DFT results

compound & symmetry & measured & functional & result \\
\hline
Ga3Al2Sb5 & Imm2 & Al0.4Ga0.6Sb (alloy, F-43m): band gap 1.16 eV (300 K, cast ingot, p-type 8.6e17 to 2.8e18 cm-3, optical) & PBEsol & computed band gap 0.5 eV \\
Rb2PtF4Cl2 & I4/mmm & - & DD-RSH-CAM & computed direct band gap 6.016 eV \\